Simulation summary

amorphous In-Ga-Zn oxide (In:Ga:Zn = 4:2:3), O atom (bonded to 2 In, 1 Ga and 1 Zn; 2.90 Å from the defect) at an O vacancy holding one H (charge -1; as H on metal; the missing O was bonded to 1 In, 1 Ga and 2 Zn; nearest metals Ga at 1.7 Å, Zn at 1.9 Å, Zn at 1.9 Å, In at 2.6 Å and Ga at 3.2 Å) by r2SCAN (remark: not checked against measurements; a learned potential made the glass; metals trap two of the electrons, and in HSE06 such forms are almost never as stable as charge +1; without the cell's charged background, about 0.2 eV higher per unit of positive charge; with the core hole its sign may differ) => initial-state O 1s binding-energy shift (relative to its element's mean in the defect-free film) 0.40 eV, initial-state O 1s binding-energy shift (relative to the same atom without the defect) -0.25 eV
an As vacancy near the interface of HfO2 on GaAs(110), 3.1 Å into the GaAs from interface 1, the upper (110) face of GaAs against HfO2, at a site bonded to 4 Ga by HSE06 (remark: one site in one model; the defect moves or rebonds away from this site) => net spin moment (charge state -1) 0.00 μB, shortest distance across the vacancy, Ga-Ga (charge state -1) 2.86 Å
H-ended Ge(111), one H bonded to each top-layer Ge atom, reaction Ge-H* + AlMe3 → Ge-AlMe2* + CH4 (ligand exchange on a hydrogen-ended surface), in-plane supercell area 1.25 nm² by transition-state theory on rev-vdW-DF2//r2SCAN+rVV10 (remark: not checked against measurements) => log10 of the rate of crossing the barrier in s⁻¹ (from the gas at 1 Torr, per free site, 100 °C) -5.6, log10 of the rate of crossing the barrier in s⁻¹ (from the gas at 1 Torr, per free site, 200 °C) -4.4, log10 of the rate of crossing the barrier in s⁻¹ (from the gas at 1 Torr, per free site, 300 °C) -3.6, log10 of the rate of crossing the barrier in s⁻¹ (from the gas at 1 Torr, per free site, 400 °C) -3.0, log10 of the rate constant of crossing the barrier in s⁻¹ (from the adsorbed state, 100 °C) 1.1, log10 of the rate constant of crossing the barrier in s⁻¹ (from the adsorbed state, 200 °C) 3.4
amorphous In-Ga-Zn oxide (In:Ga:Zn = 4:1:1), In atom (bonded to 6 O; 3.91 Å from the defect) at interstitial H (charge +1; as a hydroxyl; nearest metals Ga at 2.6 Å, In at 2.6 Å, In at 2.8 Å, In at 3.0 Å and In at 3.3 Å) by HSE06 on r2SCAN geometries (remark: such values missed their lab check, which had only other elements; a learned potential made the glass; the structure isn't a minimum in HSE06; includes a lasting rearrangement of the glass) => quadrupole coupling C_Q of ¹¹⁵In 122 MHz